We ran PBE0@PBE on ordered Sn0.5Ge0.5C7 (P-4m2, no. 115) (at 4 GPa) and found that its calculated smallest direct gap is 3.548 eV.
We ran HSEsol on mercury telluride (HgTe) (P3221, no. 154) and found that its calculated smallest direct gap is 0.894 eV. When HgTe (zincblende, F-43m) is measured, the band gap is 0.0 eV (298 K, zero-gap, direct).